- Cs3RbLi2P2 (space group Pm), -3% uniaxial strain parallel to [100]: PET-OMAD-S (machine-learned potential) energy relative to the unstrained cell 1.027 meV/atom, uniaxial stress, positive in tension -0.272 GPa
- wurtzite CdSe (space group P63mc), +0.5% biaxial strain in the (10-10) plane: BEEF-vdW energy relative to the unstrained cell 0.165 meV/atom, mean in-plane stress, positive in tension 0.297 GPa
- GaB2N2P (space group I-4m2), under biaxial strain of +1.2% in the (001) plane: DFT (PBEsol) energy relative to the unstrained cell 3.218 meV/atom, mean in-plane stress, positive in tension 4.585 GPa
- AgBC4N4 (space group P-43m), +2.25% uniaxial strain parallel to [111]: DFT (PBEsol) energy relative to the unstrained cell 0.584 meV/atom, uniaxial stress, positive in tension 0.460 GPa
- TaPtAl (space group F-43m), -2.4% uniaxial strain parallel to [110]: DFT (PBEsol) energy relative to the unstrained cell 7.509 meV/atom, uniaxial stress, positive in tension -5.312 GPa
- MoPt (space group Pmma), sheared by +2.4% between the [010] and [001] axes: PET-OMAD-S (machine-learned potential) energy relative to the unstrained cell 3.819 meV/atom, shear stress 3.424 GPa
- Ta3Pd2 (space group I4/mmm), under biaxial strain of -1% in the (001) plane: r2SCAN-L (remark: doubtful) energy relative to the unstrained cell 3.032 meV/atom
- ordered In0.5Al0.5P (space group R3m), under biaxial strain of +2% in the (11-20) plane: PET-OMat-S+D3(BJ) (machine-learned potential) energy relative to the unstrained cell 8.646 meV/atom, mean in-plane stress, positive in tension 2.968 GPa
- SrO2 (space group Cmcm), under biaxial strain of +2% in the (001) plane: OFR2 energy relative to the unstrained cell 5.040 meV/atom, mean in-plane stress, positive in tension 2.397 GPa
- rutile-type ZrO2, under biaxial strain of +2% in the (001) plane: PET-MAD-S 1.6 (machine-learned potential) energy relative to the unstrained cell 10.30 meV/atom, mean in-plane stress, positive in tension 6.229 GPa
- InP, (110) plane strained biaxially by +2%, remaining dimensions unchanged: r2SCAN meta-GGA energy relative to the unstrained cell 10.06 meV/atom, mean in-plane stress, positive in tension 2.994 GPa
- In2BiSbS6 (space group Pmn21), (100) plane strained biaxially by +1.5%, remaining dimensions unchanged: MACE-MPA-0 (machine-learned potential) energy relative to the unstrained cell 1.387 meV/atom, mean in-plane stress, positive in tension 0.534 GPa